DFT results

Within optB86b-vdW, the (110) surface of WGeSi (I4mm) (9.3 Å film) (remark: doubtful: it includes the strain energy of another functional's geometry) is found to have a surface formation energy of 2.26 J/m2.
Within SevenNet-l3i5 (machine-learned potential), the (11-20) surface of TaMoC2 (P-6m2) (8.8 Å film) is found to have a surface formation energy of 2.83 J/m2.